Simulation summary

Calculations on a Ru atom (in O3Ru; bonded to 3 O, and to N of the surface) of the adsorbed product of the step RuO4 → RuO3* + O* on clean (100) surface of TiN (θ = 0.86 nm⁻²) with RPBE ΔSCF on r2SCAN+rVV10 geometries (remark: not checked against measurements; may be in another magnetic state; the product may have lower forms; less sure for a transition metal in a compound) yield a ΔEB(Ru 3d5/2) relative to Ru bound to 4 O in RuO4(g), with the adsorbate-free work function φ added to the Fermi-referenced EB of -12.44 eV.

Calculations on a Zn atom (bonded to 4 O; 3.95 Å from the defect) at an O vacancy (charge 0; the missing O was bonded to 2 In and 1 Ga; nearest metals Ga at 1.5 Å, In at 1.8 Å, In at 2.4 Å, Zn at 3.2 Å and Zn at 3.2 Å) in a-InGaZnO4 model prepared by cooling at 3 K/ps with r²SCAN (remark: not checked against measurements; a learned potential made the glass; with the core hole its sign may differ) yield a Zn 1s binding energy shift in the initial-state approximation, relative to the Zn mean in the pristine film of 0.46 eV and a defect-induced initial-state shift in the Zn 1s binding energy of the same atom of 0.00 eV.